Computed values

- Be3CdZn3S7 [R3m], neutral Be vacancy (site 1 of 3), 42-atom cell: GGA-PBEsol (remark: doubtful: the moment doesn't fit the electron count, so bands are partly filled on this k-mesh) net spin moment of the cell 1.661 μB, largest spin moment on one atom 0.212 μB
- LiNbO3-type zinc metagermanate [R3c, rhombohedral], substitutional rhodium impurity at the germanium site, 1 of 8 replaced: r2SCAN+D3(BJ)-ATM net spin moment of the cell 1 μB, largest spin moment on one atom 0.543 μB
- PbFCl-type yttrium oxychloride, neutral interstitial lithium, 24-site supercell: r2SCAN+rVV10 net spin moment of the cell 1 μB, largest spin moment on one atom 0.106 μB
- Cs₃Au₂I [P4/mmm, tetragonal], neutral gold vacancy, 24-site supercell: MS-B86bl net spin moment of the cell 0.904 μB, largest spin moment on one atom 0.009 μB
- langasite-type Pb₃Mn₃P₂TeO₁₄, neutral antisite tellurium on the lead sublattice, 46-site supercell: r2SCAN+rVV10 (remark: not the ground state) net spin moment of the cell 30 μB, largest spin moment on one atom 4.261 μB
- potassium hexafluoronickelate [Fm3̄m, cubic], neutral fluorine vacancy, 36-site supercell: r2SCAN meta-GGA net spin moment of the cell 1 μB, largest spin moment on one atom 0.804 μB
- Mg₂InPN₄ [Pmn2₁, orthorhombic], substitutional germanium impurity at the indium site, 1 of 8 replaced: TM net spin moment of the cell 0.925 μB, largest spin moment on one atom 0.200 μB
- Cs₄FeO₃ [P1̄, triclinic], substitutional gold impurity at the iron site, 1 of 4 replaced: r2SCAN meta-GGA net spin moment of the cell 11 μB, largest spin moment on one atom 3.267 μB
- BaTi₂AlO₆ [Cm, monoclinic], neutral titanium vacancy (5-fold site), 30-site supercell: TASK net spin moment of the cell 1 μB, largest spin moment on one atom 0.360 μB
- BaNi₂As₂O₈ [R3̄, rhombohedral], substitutional germanium impurity at the arsenic site, 1 of 8 replaced: GGA-PBEsol net spin moment of the cell 15 μB, largest spin moment on one atom 1.548 μB
- titanium(IV) sulfide [I4₁/amd, tetragonal], substitutional strontium impurity at the titanium site, 1 of 8 replaced: r2SCAN meta-GGA (remark: doubtful: the moment doesn't fit the electron count, so bands are partly filled on this k-mesh) net spin moment of the cell 0.556 μB, largest spin moment on one atom 0.070 μB
- Ge₂VF₈ [C2/m, monoclinic], neutral fluorine vacancy (next to 1 V), 33-site supercell: rVV10 net spin moment of the cell 4 μB, largest spin moment on one atom 1.093 μB
- Si₂C₃ [Cm, monoclinic], substitutional nitrogen impurity at the carbon site (site 6 of 6), 1 of 30 replaced: r2SCAN meta-GGA (remark: doubtful: the cell isn't fully relaxed) net spin moment of the cell 1 μB, largest spin moment on one atom 0.353 μB
- B₄PAsSb₂ [I4̄2m, tetragonal], neutral boron vacancy, 32-site supercell: r2SCANh (remark: doubtful) net spin moment of the cell 0.250 μB, largest spin moment on one atom 0.051 μB
- BaSrSe₂O₆ [R3̄, rhombohedral], substitutional antimony impurity at the selenium site, 1 of 8 replaced: DFT-LDA net spin moment of the cell 1 μB, largest spin moment on one atom 0.195 μB
- Sr₂CrNbO₆ [C2/m, monoclinic], substitutional sulfur impurity at the oxygen site (5-fold site), 1 of 18 replaced: r2SCAN meta-GGA (remark: not the ground state) net spin moment of the cell 9 μB, largest spin moment on one atom 2.512 μB
- ZrTi₂VN₄ [F222, orthorhombic], neutral titanium vacancy (site 2 of 2), 32-site supercell: HSE06 hybrid DFT (remark: doubtful) net spin moment of the cell 1.377 μB, largest spin moment on one atom 2.173 μB
- bridgmanite (magnesium metasilicate), substitutional carbon impurity at the oxygen site (4-fold site), 1 of 24 replaced: PBEsol+SOC net spin moment of the cell 2 μB, largest spin moment on one atom 0.775 μB, largest orbital moment on one atom, in size 0.000 μB
- MnGa2S4 [I-4], Pb substituting for Ga (site 1 of 2), 1 in 10: r2SCAN meta-GGA net spin moment of the cell 24 μB, largest spin moment on one atom 4.381 μB
- ZrSe₂Br₂ [C2/m, monoclinic], substitutional sulfur impurity at the bromine site, 1 of 12 replaced: r2SCAN+D3(BJ)-ATM net spin moment of the cell 1 μB, largest spin moment on one atom 0.204 μB
- TaVO₅ [P4/n, tetragonal], substitutional tungsten impurity at the tantalum site, 1 of 4 replaced: WC (remark: doubtful) net spin moment of the cell 0.099 μB, largest spin moment on one atom 0.022 μB
- Ba₂Lu₂O₅ [Ima2, orthorhombic], neutral barium vacancy, 36-site supercell: DSH (remark: doubtful) net spin moment of the cell 2 μB
- MgAl₂GeN₄ [Pm, monoclinic], substitutional sulfur impurity at the nitrogen site (next to 1 Al, 1 Ge and 2 Mg), 1 of 16 replaced: DFT-LDA net spin moment of the cell 0.926 μB, largest spin moment on one atom 0.438 μB
- thortveitite-type In2Ge2O7 [C2/m], Co substituting for Ge, 1 in 8: r2SCAN+rVV10 net spin moment of the cell 5 μB, largest spin moment on one atom 3.092 μB
- lithium tetracyanoborate [P4̄3m, cubic], substitutional germanium impurity at the boron site, 1 of 4 replaced: GGA-PBEsol net spin moment of the cell 1 μB, largest spin moment on one atom 0.040 μB
- RbSbF₃Br [P1̄, triclinic], substitutional germanium impurity at the antimony site, 1 of 6 replaced: r2SCAN+rVV10 net spin moment of the cell 1 μB
- Al₆PAs₅ [C222, orthorhombic], substitutional tin impurity at the arsenic site (site 1 of 3), 1 of 10 replaced: r2SCAN+rVV10 (remark: doubtful) net spin moment of the cell 0.333 μB, largest spin moment on one atom 0.075 μB
- γ-magnesium orthogermanate, substitutional gold impurity at the germanium site, 1 of 8 replaced: GGA-PBEsol net spin moment of the cell 3 μB, largest spin moment on one atom 0.937 μB
- CaCu2GeS4 [I-42m], P substituting for S, 1 in 16: GGA-PBEsol net spin moment of the cell 0.977 μB, largest spin moment on one atom 0.129 μB
- Ba3P2O8 [R-3m], Sc substituting for Ba (6-fold site), 8.33% Sc: r2SCAN meta-GGA net spin moment of the cell 1 μB
- In₇P₃As₄ [R3, rhombohedral], substitutional germanium impurity at the arsenic site (site 2 of 2), 1 of 8 replaced: r2SCAN+D3(BJ)-ATM (remark: doubtful) net spin moment of the cell 0.250 μB, largest spin moment on one atom 0.043 μB
- Ag₂ZnSnS₃Te [P1, triclinic], substitutional arsenic impurity at the tellurium site, 1 of 4 replaced: optPBE-vdW (remark: doubtful: the moment doesn't fit the electron count, so bands are partly filled on this k-mesh) net spin moment of the cell 0.896 μB, largest spin moment on one atom 0.179 μB